Simulation summary

1. TiN (100), bare, bis(ethylcyclopentadienyl)ruthenium adsorbed on a full inhibitor layer of dichlorodimethylsilane (bound by SiMe2Cl2 → SiC2H6Cl* + Cl*; 1.7 per nm²), 1.78 nm² cell: r2SCAN+rVV10 shortest distance from the molecule's C to the surface's Ti 3.43 Å, height of the precursor's Ru above the undisturbed layer's top heavy atom 2.2 Å, net Bader charge of the adsorbed molecule -0.02 e
2. isolated neutral Sc–Bi diatomic system, lowest electronic state found, classical scattering by the repulsive part of the potential, by centre-of-mass energy: scalar-relativistic r2SCAN (remark: not checked against measurements) momentum-transfer cross section (at 100 eV) 5.14 Å², momentum-transfer cross section (at 300 eV) 3.11 Å², momentum-transfer cross section (at 1000 eV) 1.65 Å², momentum-transfer cross section (at 3000 eV) 0.863 Å²
3. Al(CH3)F2* on Ru(0001): optB88-vdW//rev-vdW-DF2 (remark: the same calculation in rev-vdW-DF2 missed its lab check; some starts fell apart, so it may be short-lived) adsorption energy (negative if bound) -1.45 eV, formation energy (against Al(s), CH4(g), HF(g) and H2(g)) -3.80 eV
4. SiH2F* on Mo(111): optB88-vdW//rev-vdW-DF2 (remark: the same calculation in rev-vdW-DF2 missed its lab check) formation energy (against HF(g), SiH4(g) and H2(g)) -3.44 eV
5. unsupported (110) slab of rutile TiO2 (space group P42/mnm) containing 4 cation layers, 2×1 cell, with 1 H2O taken up on each face per 38 Å² cell: PBEsol on r2SCAN+rVV10 geometries (remark: not checked against measurements; these methods wrongly put other TiO2 phases below rutile) energy relative to the bulk rutile (P42/mnm) phase and free H2O at 0 K 52.3 meV per cation
6. bare Cu(111), reaction HfCl4 → HfCl3* + Cl* at a full inhibitor layer of benzotriazole (bound by benzotriazole → C6H4N3* + ½ H2; 4.7 per nm²), 1.48 nm² cell, gas at 10 Pa: transition-state theory on r2SCAN+rVV10 (remark: not checked against measurements; from a constrained structure, not a true saddle; the product can fall back, so it assumes a further step that takes 1 s; with estimated vibrations) log10 of the net rate per site in s⁻¹, ignoring competing reactions (150 °C) -34.8, log10 of the net rate per site in s⁻¹, ignoring competing reactions (250 °C) -30.5, log10 of the net rate per site in s⁻¹, ignoring competing reactions (350 °C) -27.5
7. gas-phase reaction SnF2(OH)2 → SnF2(OH) + OH: ωB97M-V//PBE0-D3(BJ) (remark: not checked against measurements) bond dissociation enthalpy at 298 K 360.2 kJ/mol, Gibbs energy of reaction at 298 K and 1 bar 313 kJ/mol, Gibbs energy of reaction at 500 K and 1 bar 281 kJ/mol, Gibbs energy of reaction at 700 K and 1 bar 250 kJ/mol
8. Nb(110) with 4.9 Cl per nm² on its terrace, etch step *NbOCl2 + *Cl → NbOCl3(g) (the Nb is an adatom, and takes Cl from the terrace), 1.23 nm² cell: RPBE//r2SCAN+rVV10 (remark: not checked against measurements) reverse barrier (from the adsorbed products) 0.25 eV, overall barrier (largest rise from any state to a later one, desorption included) 2.11 eV
9. bare cobalt(0001), reaction Ru(EtCp)2 → Ru(EtCp)* + EtCp* (Ru(EtCp)2 = bis(ethylcyclopentadienyl)ruthenium), 0.84 nm² cell: rev-vdW-DF2//r2SCAN+rVV10 (remark: r2SCAN+rVV10 missed its lab check on barriers; a higher saddle may lie on the way; a lower, reacted state exists; crowded by its periodic images) activation barrier (from the adsorbed state) 0.64 eV
10. H–Ge(100)(2×1) with one Ge–H bond per dimer atom, N atom (in C9H24HfN3; bonded to 2 C and Hf; one of 3 alike) of the adsorbed product of the step Ge-H* + Hf(NEtMe)4 → Ge-Hf(NEtMe)3* + HNEtMe, coverage 0.78 per nm²: HSE06 ΔSCF on r2SCAN+rVV10 geometries (remark: not checked against measurements; the product may have lower forms) core-level N 1s binding-energy shift (relative to N bonded to 2 C and Hf in gaseous Hf(NEtMe)4) -0.20 eV
11. pristine C54-TiSi2(001), reaction Mo(cht)(CO)3 → C10H7MoO3* + H* (by C-H scission; Mo(cht)(CO)3 = tricarbonyl(cycloheptatriene)molybdenum), 1.57 nm² cell, gas at 10 Pa: transition-state theory on optB88-vdW//r2SCAN+rVV10 (remark: r2SCAN+rVV10 missed its lab check on sticking probabilities; a lower path may exist; a lower, reacted state exists; other bonds change too; the slab has a lower form) log10 of the reverse rate constant in s⁻¹ (250 °C) 9.7, log10 of the reaction probability per collision (250 °C) 0.0
12. pseudomorphic Rh/Ta(100), 1 monolayer: r2SCAN+rVV10 work function 4.30 eV, shortest distance from the first layer to substrate Ta 2.63 Å, Bader charge per atom of the first layer -1.01 e, magnitude of the top layer's Hirshfeld spin moment per atom 0.00 μB, top layer's d-band centre relative to the Fermi level -1.99 eV
13. *CF3C(O)CO → *CC(CF3)O + *O over Rh(211): rev-vdW-DF2 O-C distance in the transition state (breaking bond) 1.90 Å, magnitude of the transition state's imaginary frequency (rigid slab) 415 cm-1, net Bader charge on the adsorbate in the transition state -1.31 e, zero-point correction to the forward barrier -0.05 eV
14. porous OSG low-k dielectric (SiCOH) with Si:CH3 = 3:2 (represented by Si27C18O45H54), one CO molecule: transition-state theory on rev-vdW-DF2 on r2SCAN+rVV10 geometries (remark: not checked against measurements; the glass is a bond-switching model; uncertain by an order of magnitude or more; a real film may be far more permeable; in some cells what the saddle joins is unconfirmed, or a lower path may be missing, or the top is approximate, as no saddle converged, or the gas only turns or shifts at the saddle) log10 of the permeability in mol/(m s Pa) (dilute gas, 25 °C, median over 5 cells) -11.6, log10 of the permeability in mol/(m s Pa) (dilute gas, 200 °C, median over 5 cells) -12.0, log10 of the permeability in mol/(m s Pa) (dilute gas, 400 °C, median over 5 cells) -12.1
15. the gas-phase dissociative ionization e⁻ + SiCl2(OiPr) → SiCl2 + OiPr⁺ (rearranged) + 2 e⁻: r2SCAN-D4//ωB97X-D3(BJ) (remark: not checked against measurements) thermochemical threshold energy at 0 K 8.90 eV
16. Au3SrGe in P4/nmm, #129, r2SCAN structure: GGA-PBEsol product ρλ of resistivity and mean free path (constant mean free path, along a) 15.4 ×10⁻¹⁶ Ω m², product ρλ of resistivity and mean free path (constant mean free path, along c) 11.6 ×10⁻¹⁶ Ω m², product ρλ of resistivity and mean free path (constant mean free path, from the conductivity's mean over directions) 13.9 ×10⁻¹⁶ Ω m²
17. amorphous InGaZnO4 of low density (5.24 g/cm³), O atom (bonded to 2 In and 1 Ga at 1.85 to 2.10 Å), defect-free, quenched sample 8: LAK on r2SCAN geometries (remark: such values missed their lab check; a learned potential made the glass) quadrupole coupling C_Q of ¹⁷O 4.58 MHz
18. amorphous oxide of Ga and Zn in the atomic ratio 1:5, O atom (neighbours Ga at 1.84 Å (which has 4 O), Zn at 1.84 Å (3 O), Zn at 1.90 Å (4 O); 3.41 Å from the defect) at an O vacancy holding one H (charge +1; as H on metal; the missing O was bonded to 4 Zn; nearest metals Zn at 1.7 Å, Zn at 2.1 Å, Zn at 2.8 Å, Zn at 3.2 Å and Zn at 3.6 Å): r²SCAN (remark: such values missed their lab check; a learned potential made the glass; includes a lasting rearrangement of the glass) quadrupole coupling C_Q of ¹⁷O 6.14 MHz, field-gradient asymmetry η 0.16
19. restructured surface of fluorine-containing amorphous SiO2 following exchange of 1.4 oxygen atoms per nm² for 2 F apiece, 1.45 nm² cell: r2SCAN+rVV10 (remark: one patch of a glass that a learned potential made) number of broken back bonds in the cell 0.0
20. ordered Sc0.125Al0.875N in Cm, #8, Al-site Ni (Ni_Al), an ordered alloy, on the 2a site with 4 N neighbours at a mean 1.91 Å: r2SCAN with HSE06 band edges (remark: less sure for a partly filled d or f shell; the carriers may be the host's own; a charge may not be stable; the host's gap may be too narrow; this method missed its lab check) transition level above valence band (+2/+1) 0.40 eV, transition level below conduction band (+2/+1) 4.94 eV
21. PtS2/CuInP2S6 heterostructure (monolayer on polar monolayer), √3×√3 on 1×1 cells, rotated by 30°, the polar layer strained to fit, the polar layer's dipole away from PtS2, which lies on its side without the Cu: HSE06 on r2SCAN+rVV10 geometries (remark: not checked against measurements) valence band offset (PtS2's edge minus the polar layer's) 0.239 eV, valence band edge of PtS2 relative to the vacuum below the polar layer -6.317 eV, conduction band offset (PtS2's edge minus the polar layer's) 0.004 eV, conduction band edge of PtS2 relative to the vacuum below the polar layer -3.732 eV
22. bond scission in Ta(CH3O)3(NH3)* to give Ta(CH3O)2(NH3)* and CH3O* on the N-terminated ε-TaN(10-11) slab: harmonic transition-state theory on optB88-vdW//rev-vdW-DF2 (remark: the same calculation in rev-vdW-DF2 missed its lab check on barriers) log10 of the forward rate constant in s⁻¹ (200 °C) 10.3, log10 of the forward rate constant in s⁻¹ (300 °C) 11.1, log10 of the forward rate constant in s⁻¹ (400 °C) 11.8, log10 of the backward rate constant in s⁻¹ (300 °C, per site at unit coverages) 5.1
23. wurtzite AlN with 4.17% Sr and 4.17% Hf on the cation sublattice, stress-free, one quasi-random Al44Sr2Hf2N48 cell: HSE static permittivity perpendicular to c (at fixed strain) 8.32, static permittivity along c (at fixed strain) 10.83
24. adsorbate-free (111) surface of CoSi2 with Si/Co/Si as its top three atomic layers, surface Si atom (bonded to 3 Co and Si, and to N of the adsorbate; level with the adsorbate-free surface's top heavy atom; one of 2 alike) beside intact adsorbed SiMe2(NMe2)2, coverage 0.91 per nm²: r2SCAN+rVV10 shortest bond length Si-Co 2.28 Å, longest bond length Si-Co 2.29 Å, bond length Si-Si 2.56 Å, bond length Si-N (to the adsorbate) 2.11 Å